β-Si3N4 in P63/m, Ti on Si's site next to a vacancy of N, charge -2, spin 1/2, on the N site with 3 Si at a mean 1.74 Å, about Cs symmetry, nucleus: N with 2 Si at 1.67 to 1.68 Å and 1 Ti at 2.00 Å, 2.0 Å from the atom with the most spin / HSE / smallest-magnitude principal value of the ¹⁴N hyperfine tensor: -4.30 MHz / nitrogen-14 hyperfine interaction tensor eigenvalue with the middle absolute value: -5.73 MHz / ¹⁴N HFC tensor principal value of greatest magnitude: -6.81 MHz / core-polarization contribution to the ¹⁴N isotropic hyperfine coupling constant: 0.39 MHz